WTaGe2Si2 (P4mm) by PET-MAD-S 1.6 (machine-learned potential) -> shear modulus (Hill average) 143.5 GPa, Young's modulus (Hill average) 334.8 GPa, elastic constant C11 289.7 GPa, elastic constant C12 100.5 GPa, elastic constant C13 84.21 GPa, elastic constant C33 400.7 GPa
titanium tantalum niobium silicide (TiTaNbSi6) (P2) by PBEsol -> volume 14.2 Å³/atom
GeSi5 (P3m1) by PBEsol -> shear modulus (Hill average) 60.41 GPa, Young's modulus (Hill average) 148.0 GPa, elastic constant C11 178.1 GPa, elastic constant C12 50.36 GPa, elastic constant C13 40.95 GPa
intermetallic ZrNbNi2 (Pm), -2.4% uniaxial deformation along [010] by PBEsol -> volume 15.1 Å³/atom